Computed values

When HgZnSnSe2S2 (space group C2) is calculated with HSE06 (remark: doubtful: it includes the strain energy of another functional's geometry), the energy of mixing from HgZnSnS4 and HgZnSnSe4 in the I-4 structure is 2.352 meV/atom.